First-principles data

According to PBEsol, the band of the C-H stretch of CH bonded to two C and Hf (5 modes per cell) at the reacting site after the step O-Hf(C5H5)(NMe2)(OH)* + H2O → O-Hf(C5H5)(OH)2* + HNMe2 (earlier: HfCp(NMe2)3 binds at O-H and loses NMe2 as HNMe2, then H2O replaces the grafted group's NMe2 with OH, releasing HNMe2) on α-cristobalite SiO$_{2}$(101) with a single-silanol density of 4.9 nm⁻² (in-plane cell area of 1.6 nm²) (remark: the product may have lower forms) has a ⟨d⟩ of the stretching bonds of 1.092 Å.